Simulation summary

Mg6ZrS8 (I4/mmm), Sb_{S} (6-fold site), 1-in-16 replacement
functional: HSE06 hybrid DFT
theoretical largest gap near E_F: 1.322 eV
theoretical E_LUMO − E_HOMO: 0.000 eV
max. atomic spin moment m_s: 0.456 Bohr magnetons

Mg2MnGaN4 (Pmn21)
functional: MS1
m_e*: 0.98 m_0